Calculated properties

crystal; method; ΔH_rxn(298 K) [eV]
reaction Mo(CH2CHCH2)Cp(CO)2(g) + 8 NH3(g) → Mo(s) + 8 HCN(g) + 2 CO(g) + 13 H2(g); CCSD(T) with measured sublimation enthalpies; 13.80